Calculated properties

monoclinic ZrO2, Y_Zr–Y_Zr, charge -1, spin 1/2, about C1 symmetry, nucleus: Zr with 7 O at 2.06 to 2.24 Å, 2.12 Å from the atom with the most spin / DFT-HSE06 (remark: this charge is never the stable one; the isotropic part is numerically unsure by about 3 MHz; the isotropic part lacks core polarization) / ⁹¹Zr principal hyperfine coupling constant of smallest magnitude: 11.2 MHz / ⁹¹Zr hyperfine interaction tensor eigenvalue of second-largest magnitude: 12.3 MHz / ⁹¹Zr principal hyperfine coupling constant of largest magnitude: 13.6 MHz
rutile TiO2, point defect Ir_Ti, 0 charge state, S = 1/2, approximate C2h symmetry / DD-PBE0 on HSE06 geometries / net unpaired spin on all iridium atoms combined: 0.62 electrons / net unpaired spin on all oxygen atoms combined: 0.37 electrons / net unpaired spin on all titanium atoms combined: 0.01 electrons
CuAl2 (I4/mcm), interstitial F next to a vacancy of Cu, in a hole beside the vacant site / DFT-PBEsol (remark: not checked against measurements) / formation energy relative to that of another arrangement of the same pair: -0.09 eV / formation energy relative to the most stable F site in the extreme Cu-rich limit, where a native defect has zero formation energy: 1.41 eV / formation energy relative to the most stable F site in the extreme Al-rich limit, where a native defect has zero formation energy: 0.52 eV / formation energy relative to the most stable F site, at the midpoint of the chemical potential range: 0.97 eV
atomic B adsorbed on Mo(110) precovered with 24.0 B per nm², 1.75 nm² cell / rev-vdW-DF2 (remark: the search may have missed a lower arrangement of the layer) / nearest-neighbor distance from adsorbate B to surface B: 1.63 Å / smallest bond length between B of the adsorbate and Mo of the surface: 2.56 Å
six-coordinate site of α-AlF3(01-12), top Al atom (originally bonded to 6 F) carrying 2 acac (the surface has 2 F fewer), surface unit cell of 1.92 nm² / r²SCAN+rVV10 (remark: a state may be metastable) / Al Bader charge: 2.65 e / net Bader charge of all ligands: -1.64 e / outward atomic displacement of Al: -0.01 Å / shortest Al-surface bond distance, d_min: 1.80 Å / Nb(Al–surface), remaining: 4
aqueous-phase rupture of the Si–O linkage by HF in aluminum silicate modeled as the cluster SiF3-OAl(OH)2(H2O), associative pathway, 3 additional explicit waters, etchant concentration 1 mol/L / ωB97M-V/SMD//B3LYP-D4 (remark: this method missed its lab check; includes the metal's uptake of water; the metal may hold too few waters; forms with a further bridge, which can be much lower, were left out) / E_elec(RC) rel. to isolated reactants: -70.4 kJ/mol / Eel(TS1, Si-F formation) − Eel(separated reactants): -80.3 kJ/mol / Eel(INT1, adduct) − Eel(separated reactants): -103.9 kJ/mol / electronic energy of TS2 (H transfer) relative to the separated reactants: -64.0 kJ/mol / electronic energy of the adduct intermediate IM2 with respect to the separated reactants: -78.3 kJ/mol / Eel(TS3, Si–O forming) − Eel(separated reactants): -72.1 kJ/mol
clean platinum (111) surface, ordered monolayer of the phosphonic acid C11H23O3P (R-PO(OH)2 → RPO3H* + ½ H2, R = undec-10-enyl), molecules packed at 3.75 per nm², 1 to a cell / rev-vdW-DF2 / number of gauche defects in the tails: 0 per cell / average number of molecule–surface bonds: 2 per molecule / mean molecule–substrate oxygen–platinum bond distance: 2.17 Å
4H-SiC (P6_3mc), Ge_Si–H_i, cubic-like Si lattice site (k), N↑ − N↓ = 0 at charge +1 and 1 at charge 0 (moments in μB), local-minimum but not lowest-energy structure at charge +1 / HISS + one-dimensional multiphonon theory with HSE06 coupling (remark: one charge is never the lowest (negative U); one vibration describes it poorly; from an extrapolated curve; other routes probably dominate; such values missed their lab check badly, and real capture can be far faster) / electron capture cross section by direct multiphonon emission at 300 K for the defect in charge state +1: 3.1e-16 cm²
BiSbTe3 (P2/m), point defect H_Te, ordered-alloy host, defect on the 2n Wyckoff position with 1 Sb and 2 Bi neighbours (mean distance 3.04 Å), growth extreme that favours the defect, μ_H − μ_H(elemental) = -0.71 eV, μ_Te − μ_Te(elemental) = -0.22 eV / r²SCAN+rVV10 with HSE06 band edges (remark: an unsure finite-size correction; a lower state may be missing; not checked against measurements) / defect formation energy ΔHD,q (q = +1, EF = EV): 1.89 eV / formation energy with the Fermi level at midgap: 2.19 eV
amorphous SiO2 with 1.4 free OH per nm², etch step (*O)SiF3 + HF(g) + HF(g) → *OH + HF(g) + SiF4(g) (HF breaking the last Si-O back bond, with a second HF as the proton's relay; once the site has reacted with 2 HF), at the Si that starts bonded to F at 1.56, F at 1.57, F at 1.58 and O at 1.59 Å, whose 1.59 Å bond breaks, 1.45 nm² cell / r²SCAN+rVV10 (remark: one patch of a glass that a learned potential made; one site of one small amorphous model; the surface is metastable, as it has a lower form) / ZPE correction to the activation energy from the adsorbed state: -0.09 eV / zero-point vibrational energy (ZPVE) contribution to the transition state energy relative to isolated reactants: 0.07 eV / ΔZPE for co-adsorption of both molecules prior to reaction: 0.16 eV / vibrational zero-point energy of the separated products relative to that of the separated reactants: 0.06 eV
amorphous InGaO_x (In/Ga = 1/5), O atom (bonded to 1 In and 3 Ga; to 1 In and 2 Ga without the defect; 3.98 Å from the defect) at interstitial H (charge -1; as a hydroxyl; nearest metals Ga at 2.6 Å, In at 2.7 Å, Ga at 2.8 Å, Ga at 2.9 Å and Ga at 3.2 Å) / LAK on r²SCAN geometries (remark: such values missed their lab check; a learned potential made the glass; metals trap two of the electrons, and in HSE06 such forms are almost never as stable as charge +1; includes a lasting rearrangement of the glass; the sign means little, as η is near 1) / ¹⁷O quadrupole coupling C_Q (eQV_zz/h): -2.67 MHz
antipolar orthorhombic (Pbca) ZrO2 doped with 6.25 cat.% Ca, charge-compensated by oxygen vacancies on 3.12% of the O sites, in-plane lattice fixed to the polar phase's (111) plane at 0% biaxial strain, most stable orientation of this phase, one Zr30Ca2O62 special quasirandom structure / DFT-r2SCAN (remark: not checked against measurements; the polar phase is strongly distorted) / energy referenced to the polar Pca21 film: -10.5 meV per formula unit
a single Al adatom at a B step (with a triangular microfacet) of Mg(0001) / transition-state theory on r²SCAN+rVV10 (remark: this method missed its lab check on barriers; the adatom is metastable, as it's lower once it enters or rearranges the surface; the prefactor is assumed, and may be tenfold off; only a scale, as the barrier is under 3 kT) / step-down rate per path via exchange with a step-edge atom at 25 °C: 1.8e+12 s⁻¹ / step-down rate per path via exchange with a step-edge atom at 100 °C: 1.9e+12 s⁻¹ / step-down rate per path via exchange with a step-edge atom at 250 °C: 1.9e+12 s⁻¹ / step-down rate per path via exchange with a step-edge atom at 400 °C: 1.9e+12 s⁻¹
a single Ag adatom at a close-packed step of Au(100) / RPBE / E_step − E_terrace (adatom at the lower step edge): -0.111 eV
OH-terminated amorphous InGaZnO4 (6.9 OH nm⁻²), band of the symmetric C-H stretch of CH3 bonded to Si (3 modes per cell) at the reacting site after the step O-H* + SiMe3(NMe2) → O-SiMe3* + HNMe2, 1.2 nm² supercell / r²SCAN+rVV10 (remark: one small patch, and a learned potential made the glass; the product may have lower forms) / average length of the stretching bonds: 1.096 Å / Cartesian spring constant between the bonded atoms along the internuclear axis: 29.7 eV/Å²
O vacancy near the o-HfO2(100)/a-SiO2 interface, 1.9 Å deep in the a-SiO2 layer measured from interface 1, bonded to 2 Si / DFT-HSE06 (remark: one site in one model; this method missed its lab check) / isotropic 29Si hyperfine parameter at the most spin-polarized atom in charge state +1: -262.0 MHz
1st intermediate of aq. Si-O cleavage by HF (Si(OH)2F-OSiH3, cluster model for SiO2), 2 further explicit waters, etchant at 1 mol/L, associative path; at this point: adduct / ωB97M-V/SMD//B3LYP-D4 / Wiberg bond index of the Si–O bond to the leaving group: 0.69 / IAO-derived charge of the silicon center: 1.96 e / leaving-oxygen IAO charge: -1.02 e
Mg substituted at the Mo position in non-crystalline Mo2C, arithmetic mean over sites / RPBE on r²SCAN geometries (remark: not checked against measurements; a learned potential made the glass) / E_sub with μ_Mg and μ_Mo set to the bulk elements: 0.74 eV
non-crystalline GeSe, one N2 molecule, at one cell's bottleneck, in a ring of 11 Ge and 5 Se atoms, centred 1.8 Å from the nearest atom of the undisturbed glass, closest contact N to Se 2.88 Å / PBE0-D3(BJ) on r²SCAN+rVV10 geometries (remark: not checked against measurements; a learned potential made the glass; the top is approximate, as no saddle converged) / ETS − E_gas for permeation (TS: highest point of the easiest path through the glass, gas: free-gas reference state): 1.31 eV / diffusion activation energy ED (maximum along the most favourable pathway through the glass, measured from the most stable site): 1.08 eV
a bilayer of BiTeI (Te-Bi-I from the bottom) in AbC BaC stacking, sites lettered from the bottom, anions in capitals / rev-vdW-DF2 (remark: not checked against measurements; sensitive to the choice of valence shells) / ΔE vs. AbC AcB stacking: -3.65 meV per unit cell / vdW gap d_vdW (atomic plane to atomic plane): 3.187 Å
Ir (Fm-3m), kink in the [011]-oriented step on the (100) surface, derived from the unreconstructed high-index (29 -5 3) face with one kink every 10.8 Å and 9.8 Å wide terraces / LDA on rescaled PBEsol geometries (remark: the same calculation in r2SCAN+rVV10 missed its lab check) / energy cost of forming a single kink: 322 meV / average distance between independent, thermally generated kinks as estimated at 25 °C: 38000 nm / average distance between independent, thermally generated kinks as estimated at 200 °C: 360 nm / average distance between independent, thermally generated kinks as estimated at 400 °C: 35 nm
amorphous InZnO_x (In/Zn = 5/1), O atom (bonded to 3 In and 1 Zn; 2.85 Å from the defect) at an O vacancy with one H 2.3 Å away (charge -1; as H on metal; the missing O was bonded to 1 In and 2 Zn; the metals nearest to the vacant site are Zn at 1.5 Å, Zn at 1.6 Å, In at 1.8 Å, In at 3.0 Å and In at 3.7 Å) / LAK on r²SCAN geometries (remark: such values missed their lab check; a learned potential made the glass; it may ionize in a larger cell; metals trap two of the electrons, and in HSE06 such forms are almost never as stable as charge +1) / ¹⁷O quadrupole coupling C_Q (eQV_zz/h): 1.54 MHz
Ni (Fm-3m), free-standing 0.73 nm diameter [100] nanowire, 14 atoms per repeat / RPBE on rescaled PBEsol geometries (remark: this method missed its lab check on elements' work functions) / electron work function: 4.24 eV
Ruddlesden-Popper Sr4Ti3O10 with 2 Ti replaced by Zr per 2 formula units, lowest-energy configuration found, zero stress, SG P21/c, ideal RP axes a ≤ b, single-domain, 0 K, strain held fixed / DFT (LDA) (remark: the same calculation in r2SCAN+rVV10 missed its lab check; the Ruddlesden-Popper cell can't hold tilts that may lower it; functionals disagree over twofold along one direction) / min. principal dielectric constant (static): 26.6 / principal static dielectric constant ε2 (ε1 ≤ ε2 ≤ ε3): 127 / max. principal static k-value: 129